Computed values

According to r2SCANh, orthorhombic TaAlO$_4$ [#36] has a calculated bandgap of 4.67 eV.
At the HSE06 level, FeAsS [P21/c] (remark: doubtful: the step to a band edge, which was taken from another method's bands, may not hold here) shows a calculated bandgap of 1.45 eV. In the lab, FeAsS (P21/c) shows a band gap of 0.78 eV.
According to r2SCAN, KGaF4 [I-4m2] has a calculated bandgap of 6.14 eV.
According to HSE06@PBE, monoclinic Sb$_2$STe$_2$ [#8] (under an applied pressure of 1.5 GPa) has a calculated bandgap of 0.30 eV.
According to PBEsol, Ti2CoCu [P4/mmm] (+4.5% shear strain between [100] and [001]) has a calculated bandgap of 0.00 eV.
According to PW91, a sheet of Bi2AlSbTe6 has a calculated bandgap of 0.74 eV.
At the PBE level, tetragonal V$_3$Zr$_2$C$_2$N$_3$ [#107] (at the lattice parameters of Zr$_2$Nb$_3$C$_2$N$_3$) shows a calculated bandgap of 0.00 eV.
According to r2SCAN, monoclinic Al$_3$Ga$_3$As$_5$Sb [#8] (under biaxial strain of +1% in the (001) plane) has a calculated bandgap of 0.86 eV.